Calculated properties

With PBE, we obtain for cubic double perovskite Ba2BiO6Ta (+3% uniaxial strain along [111]) a volume of 16.6 Å³/atom.

Calculations on Ba2YCu3O8 (P4/mmm) (-0.75% biaxial strain in the (100) plane) with PET-OMat-S (machine-learned potential) yield a volume of 12.7 Å³/atom.

Calculations on ScAgC2 (P4/nmm) (at 4 GPa) with LDA yield a volume of 11.8 Å³/atom.

With TPSS, we obtain for S2SeTeZn4 (Pmm2) (-1% biaxial strain in the (010) plane) a volume of 22.3 Å³/atom.